According to PBEsol, the band of the rock of CH3 bonded to N (mixed with the antisymmetric N-C stretch of CH3 bonded to N; the 3rd highest in wavenumber of 3 such; one mode per cell) at the reacting site after the step Zn-O-H* + Hf(NMe2)4 → Zn-O-Hf(NMe2)3* + HNMe2 (earlier: ZnMe2 binds at O-H and loses Me as CH4, then H2O replaces the grafted group's Me with OH, releasing CH4) on hydroxylated α-cristobalite SiO2(101) (single silanols, 4.9 OH/nm²) (A_cell = 1.6 nm²) (remark: not checked against measurements; the product may have lower forms) has an IR band intensity per simulation cell (electric field along the surface normal) of 0.8 km/mol.
At the r2SCAN+rVV10 level, a shorted capacitor of tetragonal (P4mm) PbTiO3 (001) between RuO2-ended SrRuO3(001) electrodes (17 cation planes thick, ending in PbO, cubic perovskite SrRuO3 strained to fit the film, abrupt single-domain model, with La in place of all the outermost cations at its top interface, polarized away from the top interface, reached by spontaneous reversal from the opposite polarity, at the interface that the polarization points away from) (remark: not checked against measurements; the film reconstructed here) shows a N_contacts/A for La(film)–Ru(electrode) of 26.6 per nm², a length of the shortest contact between lanthanum in the film and ruthenium in the electrode of 3.42 Å, a mean interfacial bond length between film La and electrode Ru of 3.42 Å, a N_contacts/A for La(film)–Sr(electrode) of 6.6 per nm², a length of the shortest contact between lanthanum in the film and strontium in the electrode of 4.09 Å and a mean interfacial bond length between film La and electrode Sr of 4.09 Å.
According to r2SCAN on HSE06 geometries, Ru_Zr in monoclinic zirconium oxide (charge -3, spin 1/2, about C1 symmetry, nucleus: Zr with 7 O at 2.01 to 2.30 Å and 1 Ru at 2.79 Å, 2.79 Å from the atom with the most spin) (remark: this charge is never the stable one) has a N↑ − N↓ in the atom's Voronoi cell of -0.020 electrons.
At the r2SCAN+rVV10 on rev-vdW-DF2 geometries level, an ordered monolayer of the alcohol C8H18O (R-OH → RO* + H*, R = octyl, H* on a surface anion) on bare β-Ga2O3(010) (2.91 molecules per nm², 2 per cell) (remark: this kind of calculation missed its lab check; such changes were mostly too negative; includes a rearrangement of the surface) shows a change in work function after coating, taken as the vacuum-level step with band bending neglected of -0.01 eV.
According to rev-vdW-DF2, a 4-atom Fe cluster on hydroxylated monoclinic HfO2(-111), with 2.3 terminal OH and 2.3 bridging OH per nm² (most stable cluster geometry obtained, surface reaction not included) (remark: the same calculation in r2SCAN+rVV10 missed its lab check) has an average adatom–adatom binding energy per atom of the cluster, isolated-adatom reference (positive = attractive) of 1.22 eV, a formation energy per atom with respect to bulk metal of 2.00 eV, an energy released per atom on forming the adsorbed cluster from free gas-phase atoms (positive if exothermic) of 3.04 eV and an E_frag (2 + 2 atoms, fragments adsorbed) of 1.78 eV.
According to harmonic transition-state theory on rev-vdW-DF2, the reaction Al(CH3)2Cl* → Al(CH3)Cl* + CH3* on Al-terminated γ-TiAl(110) precovered with 8.8 Cl per nm² (lateral cell area: 1.37 nm²) (remark: this method missed its lab check on clean surfaces' barriers; the layer has a lower arrangement that the search missed; the barrier may be far too high, as the path may not begin at the reactant's lowest pose; the saddle has no imaginary mode on a rigid slab; the surface itself rearranges; counts from the reactant's rearranged layer; the top may be too high, as its layer is in a higher form than the reactant's; the search may have missed a lower arrangement of the layer; may include a further rebuilding of the surface; the layer is metastable; the saddle is mainly another motion than the bond's breaking; may be too fast, as any rise to the separated fragments isn't counted) has a log10 of the reactive uptake coefficient at 300 °C, excluding site blocking by the layer of -19.3.
According to r2SCAN on HSE06 geometries, the Ti_Hf-Y_Zr associate in HZO (No. 7) (polar orthorhombic phase, Hf and Zr in alternate (001) planes, charge 0, spin 1/2, about C1 symmetry, nucleus: O with 1 Ti at 1.93 Å, 1 Zr at 2.29 Å and 1 Hf at 2.46 Å, 2.23 Å from the atom with the most spin) (remark: a lower, rearranged state exists; in a test radical the isotropic part was over 25% off the all-electron value) has a Fermi contact hyperfine coupling a_iso of ¹⁷O of -74.8 MHz and a ¹⁷O anisotropic HFCC A_aniso (A∥ = A_iso + 2A_aniso) of -73.8 MHz.
According to r2SCAN+rVV10//rev-vdW-DF2, the conversion of adsorbed N2H4 to 2 NH2 adsorbates on acac/Ru(10-15) at a surface ligand density of 1.8 nm⁻² (1.69 nm² cell, acac: acetylacetonate) (remark: the same calculation in rev-vdW-DF2 missed its lab check on clean surfaces' barriers; the clean surface's cell may differ in width) has a transition-state energy relative to that on the clean surface, both referenced to the gas phase of -0.42 eV.
According to r2SCAN+rVV10, the etch step *OH + *OH → *O + H2O(g) (H2O forming from OH and a neighbouring OH; once the site has reacted with 2 HBr) on clean (111) face of Y2O3 in the bixbyite structure (1.94 nm² slab model) (remark: the initial surface may have a lower form) has a zero-point correction to the reaction energy to the separated products of -0.07 eV.
According to r2SCAN, the N_O-N_O associate in rock-salt magnesia (charge +2, D2h symmetry, local vibrational mode: the highest of 2, mainly a stretch of N-N) (remark: its lab check passed, but had no case like this) has a harm. freq. of 1319 cm^-1 and a harmonic LVM frequency (defect nitrogen pair as ¹⁵N¹⁵N instead of ¹⁴N¹⁴N) of 1275 cm^-1.
At the r2SCAN molecular dynamics level, the recoil ejection of IrO from the surface of Ir(111), with a quarter layer of O in fcc hollows (2×2) (kick along the outward normal to the group IrO as a whole with ligands that it shared with its neighbours, which has 9 Ir-Ir and 2 O-Ir bonds to the surface and whose Ir lies 1.22 Å below the highest atom, 1.02 nm² cell at 0 K) (remark: not checked against measurements) shows an est. post-escape outward K.E. of IrO (recoil energy 9.908 eV) of 0.60 eV, an est. post-escape outward K.E. of IrO (recoil energy 10.46 eV) of 1.30 eV and an outward E_kin of Ir after escape (estimate for 14.3 eV recoil) of 4.19 eV.
At the r2SCAN+rVV10 on rev-vdW-DF2 geometries level, an ordered monolayer of the alcohol C12H26O (R-OH → RO* + H*, R = dodecyl, H* on a surface anion) on bare rutile SnO2(110) (2.33 molecules per nm², 1 per cell) (remark: not checked against measurements; sensitive to the slab's thickness) shows a ΔE_rxn per molecule (vs uncoated surface + gas, negative if favourable) of -3.00 eV.